Task: estimate the r2SCAN and r2SCAN+rVV10 result for C12H6N2O4Pb (space group Pmn2_1).
Answer: low-frequency dielectric constant 7

Q: What does r2SCAN and r2SCAN+rVV10 give for Ga2S3 (space group I4_1md)?
A: The low-frequency dielectric constant is 7.
As measured, Ga2S3 (γ, F-43m) has a static permittivity of 7.5 (298 K, infrared reflectivity).

Q: What does r2SCAN+U+rVV10 and HSE06 give for FeWO4Cl (space group P4/nmm) (remark: has imaginary modes)?
A: The low-frequency dielectric constant is 10.

Q: What does r2SCAN and r2SCAN+rVV10 give for Sc2CaTe4 (space group P2/m)?
A: The low-frequency dielectric constant is 18.

Task: estimate the r2SCAN result for Mg2CaAs2 (space group P-3m1).
Answer: low-frequency dielectric constant 14

Task: estimate the r2SCAN result for RbBrO3 (space group R3m).
Answer: low-frequency dielectric constant 6

Task: estimate the r2SCAN+U and HSE06 result for Cr2BeO4 (space group Pnma).
Answer: low-frequency dielectric constant 9

Q: What does r2SCAN give for LaSiP3 (space group P2_1/c)?
A: The low-frequency dielectric constant is 18.

Task: estimate the r2SCAN result for Li4NCl (space group R-3m).
Answer: low-frequency dielectric constant 9

Q: What does r2SCAN give for SrZn(CO3)2 (space group R-3)?
A: The low-frequency dielectric constant is 11.

Task: estimate the r2SCAN result for Y3InO6 (space group Cmc21).
Answer: low-frequency dielectric constant 16

Task: estimate the r2SCAN result for Sc2C3N6 (space group R-3c).
Answer: low-frequency dielectric constant 11

Task: estimate the r2SCAN and HSE06 result for Th2FeS5 (space group C2/c).
Answer: low-frequency dielectric constant 22

Q: What does r2SCAN+U and HSE06 give for FeZnCa2Si4O12 (space group C2)?
A: The low-frequency dielectric constant is 9.

Task: estimate the r2SCAN and HSE06 result for ReY3O7 (space group C222_1).
Answer: low-frequency dielectric constant 20

Q: What does r2SCAN give for CuPt-ordered Ga0.5Al0.5As?
A: The low-frequency dielectric constant is 12.

Q: What does r2SCAN give for Cu2Ba2O5 (space group Pna2_1)?
A: The low-frequency dielectric constant is 11.

Task: estimate the r2SCAN+U and HSE06 result for NiCrO5P (space group C2/c).
Answer: low-frequency dielectric constant 8

Task: estimate the r2SCAN+rVV10 and HSE06 result for CuS2O5 (space group C2/c).
Answer: low-frequency dielectric constant 6

Task: estimate the r2SCAN+U and HSE06 result for Fe2SrBa2O6 (space group I4/mmm).
Answer: low-frequency dielectric constant 18

Task: estimate the r2SCAN and r2SCAN+rVV10 result for SnBaS2 (space group Pm).
Answer: low-frequency dielectric constant 18

Q: What does r2SCAN give for BiLuBa2O6 (space group R-3)?
A: The low-frequency dielectric constant is 24.

Task: estimate the r2SCAN result for Ca4Nb2O9 (space group P21/c).
Answer: low-frequency dielectric constant 36
Experiment gives Ca4Nb2O9 (phase not stated) a static permittivity of 28 (ceramic, microwave frequency).

Q: What does r2SCAN+U+rVV10 and HSE06 give for Cs2CoI4 (space group Pnma)?
A: The low-frequency dielectric constant is 8.

Q: What does r2SCAN give for LiNbO3-type ZnTiO3 (space group R3c)?
A: The low-frequency dielectric constant is 34.
In the lab, ZnTiO3 (R-3) shows a static permittivity of 19 (ceramic, at 10 GHz).

Task: estimate the r2SCAN result for V2Cd2O7 (space group C2/m).
Answer: low-frequency dielectric constant 12

Task: estimate the r2SCAN result for Ta2Ir2GaSb (space group I-42d).
Answer: low-frequency dielectric constant 25

Q: What does r2SCAN+U and HSE06 give for NiZn2TeO6 (space group C2/c)?
A: The low-frequency dielectric constant is 12.

Task: estimate the r2SCAN result for BaCaZnF6 (space group Imma).
Answer: low-frequency dielectric constant 14

Q: What does r2SCAN+U and HSE06 give for ZnMnO2 (space group Pna21)?
A: The low-frequency dielectric constant is 8.

Q: What does r2SCAN give for MoLaO4Br (space group Pc)?
A: The low-frequency dielectric constant is 14.

Task: estimate the r2SCAN result for Hf2La2O7 (space group P2_1).
Answer: low-frequency dielectric constant 30
In the lab, Hf2La2O7 (amorphous) shows a static permittivity of 18 (approximate, MBD film on Si).